According to r²SCAN+rVV10, CaYIn₂Te₄ (calcium yttrium indium telluride) (P2/m, No. 10) has a states at the Fermi level of 0.45 per eV per atom.

At the r2SCAN level, the Ca-Mg-Au-Zn compound CaMgAu₂Zn₂ (P3̄m1, No. 164) shows a states at the Fermi level of 0.37 per eV per atom.

According to r2SCAN, LaCoIr2Al4 (R-3m) has a states at the Fermi level of 0.36 per eV per atom.

According to r2SCAN, the Y-Co-Ga compound Y₂CoGa (P2₁/m, No. 11) has a states at the Fermi level of 0.71 per eV per atom.

At the r2SCAN level, the Sr-Ca-Pd-Pt compound SrCa₂Pd₈Pt (R3̄m, No. 166) shows a states at the Fermi level of 0.67 per eV per atom.

At the r2SCAN level, GdPaMn₄Si₄ (gadolinium protactinium manganese silicide) (P4/mmm, No. 123) shows a states at the Fermi level of 0.54 per eV per atom.

At the r2SCAN level, AlV₂Se₄ (aluminum vanadium selenide) (Fd3̄m, No. 227) shows a states at the Fermi level of 0.75 per eV per atom.

According to r2SCAN, the Mg-Pd-Pt-Ag compound Mg₄Pd₂PtAg (R3̄m, No. 166) has a states at the Fermi level of 0.31 per eV per atom.

At the r2SCAN level, the La-Ag-Au compound La₂AgAu₃ (Imm2, No. 44) shows a states at the Fermi level of 0.49 per eV per atom.

According to r2SCAN, Y5SeS5 (C2/m) has a states at the Fermi level of 0.30 per eV per atom.

According to r2SCAN, the Sr-Ag-Au-Zn compound SrAgAuZn (R3m, No. 160) has a states at the Fermi level of 0.39 per eV per atom.

According to r2SCAN, Y2Ir2Ga (C2/c) has a states at the Fermi level of 0.64 per eV per atom.

According to r2SCAN, the Y-Ni-Pt-Cu compound Y₂Ni₂Pt₅Cu (P4/mbm, No. 127) has a states at the Fermi level of 0.51 per eV per atom.

At the r2SCAN level, the Ti-Rh-Ga compound Ti₂RhGa (P4/mmm, No. 123) shows a states at the Fermi level of 0.81 per eV per atom.

At the r2SCAN level, YMn₂Si (yttrium manganese silicide) (R3m, No. 160) shows a states at the Fermi level of 0.44 per eV per atom.

According to r2SCAN, the Sc-Mg-Ir-Pd compound Sc₅Mg₂Ir₂Pd (P4/mbm, No. 127) has a states at the Fermi level of 0.97 per eV per atom.

At the r2SCAN level, Ti4ZnSn (Pmmn) shows a states at the Fermi level of 0.39 per eV per atom.

According to r2SCAN, Hf4AlSi4 (C2/m) has a states at the Fermi level of 0.40 per eV per atom.

According to r2SCAN, Mg2Rh2Ga (P4/mbm) has a states at the Fermi level of 0.24 per eV per atom.

According to r2SCAN, ScZrPd (P4mm) has a states at the Fermi level of 0.73 per eV per atom.

At the r2SCAN level, the Pd-Au-Bi compound Pd₂AuBi₂ (P4/mbm, No. 127) shows a states at the Fermi level of 0.33 per eV per atom.

According to r2SCAN, the Sc-Fe-In compound Sc₁₁Fe₄In₉ (Cmmm, No. 65) has a states at the Fermi level of 0.47 per eV per atom.

According to r2SCAN, GaCr₃S₆ (gallium chromium sulfide) (P3m1, No. 156) has a states at the Fermi level of 0.063 per eV per atom.

According to r2SCAN, Mg6In2Ga (P-62m) has a states at the Fermi level of 0.30 per eV per atom.

At the r2SCAN level, Hf4VIn3 (P4/mmm) shows a states at the Fermi level of 0.75 per eV per atom.

At the r²SCAN+rVV10 level, BaGaAs (barium gallium arsenide) (C2/m, No. 12) shows a states at the Fermi level of 0.16 per eV per atom.

At the r2SCAN level, La12Fe6Ga (Im-3) shows a states at the Fermi level of 0.99 per eV per atom.

At the r2SCAN level, Y2Cu5Zn5 (Pmmm) shows a states at the Fermi level of 0.50 per eV per atom.

At the r2SCAN level, V3Al (Pm-3n) shows a states at the Fermi level of 0.90 per eV per atom.

According to r2SCAN, MgIrGa5 (P4/mmm) has a states at the Fermi level of 0.25 per eV per atom.

According to r2SCAN, Ta3Nb4Au (Pmmm) has a states at the Fermi level of 0.94 per eV per atom.

At the r2SCAN level, SrMg4Cu2 (P42/mnm) shows a states at the Fermi level of 0.45 per eV per atom.